Compound	Space group	Case	Method	Result
CrN6Ti5	C2/m, no. 12	H interstitial (H_{i})	r²SCAN	interstitial hydrogen binding energy -2.43 eV; relaxation volume of one H interstitial 3.9 Å³; ΔM_tot of the cell on adding one H atom 0.11 μ_B
Mg6B14O26(SO4)	R3	-	PBEsol	magnetic moment per atom 0.0 μB/atom
GaGe3Ru4	Im-3m, no. 229	-	r²SCAN	volume 14 A^3/atom
H2O2Zn2	Pmn2_1, no. 31	-	r2SCANh	calculated electronic band gap 3.5 eV
ZrF2	P63/mmc	(0001) surface	r2SCAN+D4	ionization potential (IP) 4.5 eV
Li3Se4V	I-42m, no. 121	-	HSE06	calculated smallest direct gap 2.33 eV
Y2BeB2O7	P-421m	-	r²SCAN	volume 10 A^3/atom
AlLuTe3	C2/m, no. 12	-	HSE06+D3	volume 31 A^3/atom